Calculated properties

According to ωB97M-V/C-PCM//B3LYP-D4, the Y–O scission reaction between HF and a water-solvated yttrium silicate cluster (Y(OH)2(H2O)-OSi(OH)3) (explicit solvation by 3 further H2O, 1 mol dm⁻³ etchant, mechanism in which the metal first coordinates the new ligand) (remark: this method missed its lab check; includes the metal's uptake of water; the metal may hold too few waters; forms with a further bridge, which can be much lower, were left out) has a Gibbs free energy of association of the separated reactants into the reactant complex at 25 °C of -108.6 kJ mol⁻¹, a ΔG‡(TS1) vs. separated reactants (Y–F formation, 25 °C) of -71.8 kJ mol⁻¹, a ΔG(INT1) at 25 °C relative to separated reactants (scissile bond intact, incoming non-water ligand coordinated to the metal) of -134.4 kJ mol⁻¹, a ΔG‡ of TS2 (2 H transfers) measured from the separated reactants at 25 °C of -106.9 kJ mol⁻¹, a Gibbs energy of the 2nd intermediate with respect to the infinitely separated reactants at 25 °C (bond retained, new group other than water coordinated to the metal) of -101.9 kJ mol⁻¹ and a G(TS3, Y-O breaking) − ΣG(isolated reactants) at 25 °C of -83.7 kJ mol⁻¹.
At the a collision-limit estimate on r2SCAN-D4//PBE0-D3(BJ) level, the gas-phase reaction YCl2(SH) → YCl2 + SH (remark: not checked against measurements) shows a maximum possible log10 k∞ at 200 °C, k∞ in s⁻¹ of -25.8, a maximum possible log10 k∞ at 300 °C, k∞ in s⁻¹ of -18.3 and a maximum possible log10 k∞ at 400 °C, k∞ in s⁻¹ of -13.0.
According to binary-encounter-Bethe (BEB) theory on Hartree-Fock orbitals with an ωB97M-V threshold, gaseous Ni(CO)3 (name: tricarbonylnickel) (remark: not checked against measurements; its ionization threshold is unsure; Hartree-Fock's electronic state may differ from DFT's) has a Maxwellian electron-impact ionization rate coefficient at Te = 2 eV of 2.6e-16 m³/s, a Maxwellian electron-impact ionization rate coefficient at Te = 3 eV of 1.6e-15 m³/s, a Maxwellian electron-impact ionization rate coefficient at Te = 5 eV of 9.8e-15 m³/s and a Maxwellian electron-impact ionization rate coefficient at Te = 10 eV of 5.5e-14 m³/s.
At the HSE06 level, a Cr interstitial (Cr(i)) in wurtzite CdSe (remark: a lower state may be missing; spin-orbit coupling matters here, and is left out; less sure for a partly filled d or f shell; this method missed its lab check) shows a (+/2+) level relative to the valence band maximum of 0.87 eV and a (+/2+) level's depth below the conduction band minimum of 0.72 eV.
At the ωB97X-D3(BJ) level, gaseous AlBr3(SMe2)⁻ (doublet, in loosely held pieces, anion of: tribromo(dimethyl sulfide)aluminium) shows a vibrational zero-point energy of 2.008 eV.
According to PBEsol on r2SCAN+rVV10 geometries, an unsupported (100) nanosheet comprising 6 cationic layers of m-HfO2 (P21/c) (2 × (O → NH) per face per cell, cell area 27 Å²) (remark: not checked against measurements) has an E_surf (mean of both faces, relative to the crystal and free NH3 and H2O at 0 K) of 2.67 J/m2, an E_rel w.r.t. bulk monoclinic P21/c, NH3(g) and H2O(g) at 0 K of 754.7 meV per cation and a reaction energy ΔE per replacement of O with NH on the pristine film, consuming NH3 and releasing H2O (negative if favourable) of 0.723 eV.
At the LAK with a full core hole on r2SCAN geometries level, an O atom (of a hydroxyl; neighbours Ga at 1.89 Å (which has 4 O), Zn at 2.02 Å (4 O); H at 0.973 Å; 0.97 Å from the defect) at interstitial H (charge +1; as a hydroxyl; nearest metals Ga at 2.4 Å, Zn at 2.5 Å, Ga at 2.7 Å, Ga at 3.4 Å and Zn at 3.5 Å) in low-density non-crystalline InGaZnO4 (mass density 5.24 g/cm³) (remark: such values missed their lab check; a learned potential made the glass) shows an O K-edge XAS onset shift vs. the same atom in the defect-free structure of 1.26 eV and a defect-induced shift of the same atom's O K-edge absorption centroid of 0.48 eV.
According to ωB97M(2)//PBE0-D3(BJ), the gas-phase reaction Si(CF3)(NMe2)3 → Si(CF3)(NMe2)2 + NMe2 (remark: not checked against measurements) has a bond dissociation enthalpy at 298 K of 419.7 kJ mol⁻¹.
At the r²SCAN level, 1/3[1-100](0001) slip in BeO (space group P63mc) (glide-set plane, compressed 3% along the slip-plane normal, with the work term of that constant normal stress included in the energy) (remark: not checked against measurements) shows a γus (normal relaxation only) of 1917 mJ/m², a fractional slip displacement at the energy maximum, relaxed only along the plane normal of 0.5, a theoretical shear strength from the maximum slope of the γ-surface slip path, with relaxation only perpendicular to the slip plane of 38.86 GPa and a γ-surface energy at the full slip vector, atoms relaxed only perpendicular to the slip plane of 98.6 mJ/m².
At the CCSD(T)//ωB97X-D3(BJ) level, the gas-phase dissociative ionization e⁻ + Al(nPr)Cl → Al(nPr)⁺ + Cl + 2 e⁻ (remark: not checked against measurements) shows a thermodynamic threshold (T = 0 K) of 11.07 eV.
According to rev-vdW-DF2, SiClF3 on a C54 TiSi2(131) surface terminated by both Si and Ti atoms (indexed with a < b < c) has a ΔZPE_ads of 0.02 eV, an adsorbate net charge from Bader charge analysis of -0.07 e, a work function change upon adsorption at one adsorbate per 1.11 nm² of -0.34 eV and an upper end of the adsorbate's harmonic vibrational spectrum of 972 1/cm.
At the LAK on r2SCAN geometries level, an In atom (bonded to 5 O; 3.42 Å from the defect) at interstitial H (charge -1; as H on metal; nearest metals Zn at 1.6 Å, Zn at 1.8 Å, Zn at 1.8 Å, Zn at 2.5 Å and Zn at 3.3 Å) in amorphous ternary oxide containing indium and zinc in a mole ratio of 1 to 3 (remark: such values missed their lab check, which had only other elements; a learned potential made the glass; usually not the lowest form at this charge; the sign means little, as η is near 1) shows a ¹¹⁵In nuclear quadrupole coupling constant (C_Q) of -255 MHz.
According to LAK on r2SCAN geometries, a Zn atom (bonded to 4 O; 3.62 Å from the defect) at an O vacancy (charge 0; the missing O was bonded to 1 In and 2 Ga; nearest metals In at 1.5 Å, Ga at 1.7 Å, Ga at 2.8 Å, Zn at 3.2 Å and Zn at 3.3 Å) in non-crystalline In–Ga–Zn oxide with [In]:[Ga]:[Zn] = 2:1:1 (remark: such values missed their lab check; a learned potential made the glass) has a ⁶⁷Zn NQCC (C_Q) of -22.8 MHz.
According to optB88-vdW//rev-vdW-DF2, the reaction CH3N* → CH3* + N* on Ru(10-15) (remark: not checked against measurements) has a ΔE of reaction with adsorbates at infinite separation of -0.45 eV.
According to PBE0-D3(BJ)//ωB97X-D3(BJ), gaseous Fe(PF3)⁻ (quartet, anion of: (trifluorophosphine)iron) has a relative electronic energy of the sextet (quartet = 0) of 0.34 eV.
At the r2SCAN+rVV10//rev-vdW-DF2 level, the elementary step OC(O)CFO* + * → CFC(O)O* + O* on Cu(111) (remark: not checked against measurements) shows a ΔE of reaction with adsorbates at infinite separation of 1.51 eV.
At the r2SCAN-D4//ωB97X-D3(BJ) level, the reaction MoF6(g) + Si2H6(g) → Mo(SiH3)F5(g) + SiH3F(g) (remark: not checked against measurements) shows a singlet TS enthalpy relative to isolated reactants (T = 298 K) of 160.1 kJ mol⁻¹.
According to r2SCAN+rVV10, SiH2(NEt2)2 adsorbed on bare Mo(110) (coverage 0.65 per nm², reacted: split into SiC8H21N2 (on Mo) and H (on Mo), 1 C-H bond opened) (remark: this method missed its lab check; other products may be lower) has a reactive adsorption energy relative to the gas-phase molecule (negative = exothermic) of -4.10 eV.
According to optB88-vdW//rev-vdW-DF2, the reaction Al(CH3CH(CH3)O)(C2H5)* → Al(CH3CH(CH3)O)* + C2H5* on Al-terminated γ-TiAl(110) (remark: the same calculation in rev-vdW-DF2 missed its lab check) has an activation energy (Ea) relative to the adsorbed reactant state of 0.89 eV.
At the HSE06 level, F_O in amorphous In-Ga-Zn-O (In:Ga:Zn = 4:1:1) (O site, original bond lengths 2.07 Å (Ga) and 2.18, 2.19, 2.20 Å (In)) (remark: a learned potential made the glass; not checked against measurements; one site in one model) shows an energy change on filling the oxygen vacancy from ½F2 (charge +2 before and +1 after, Fermi level at the conduction band edge, negative if favourable) of -4.15 eV.
At the ωB97X-D3(BJ) level, the pre-reaction complex of the gas-phase protolysis RhCl(CO)2 + HCOOH → Rh(HCOO)(CO)2 + HCl (singlet state) shows a molar entropy at 298 K and 1 bar referenced to the isolated reactants of -177.4 J/(mol K) and a Hirshfeld fragment charge (first reactant) of -0.07 e.
At the HSE06-D3//r2SCAN+rVV10 level, O3/Cl/Si0.5Ge0.5(100)-(2×1) with 1 ML Cl, i.e. one Cl per surface dimer atom (adsorbed without dissociation, 0.82/nm²) (remark: not checked against measurements; one random arrangement of the alloy; at best metastable, as a reacted form is lower in r2SCAN+rVV10; a bond of the surface opens) shows an electronic adsorption energy ΔE_ads, exothermic negative of -1.38 eV.
According to HSE06, interstitial H near the SiO2/Si0.75Ge0.25(110) interface, with Si0.75Ge0.25 strained to match Si (0.6 Å into the Si0.75Ge0.25 from interface 2, bonded to 2 Si at charge +1, bonded to 1 Si at charge -1, Fermi level at the VBM of Si0.75Ge0.25, against H2 molecules) (remark: one site in one model; not checked against measurements) has a formation energy for a defect charge of +1 of 0.91 eV, a formation energy for a defect charge of 0 of 1.52 eV and a formation energy for a defect charge of -1 of 1.81 eV.
At the PBE0-D3(BJ)//ωB97X-D3(BJ) level, the gas-phase dissociative electron attachment e⁻ + SnCl2(py) → SnCl(py)⁻ + Cl (py: pyridine) (remark: not checked against measurements; a ground state's spin is unsure) shows a thermodynamic threshold (T = 0 K) of 3.10 eV.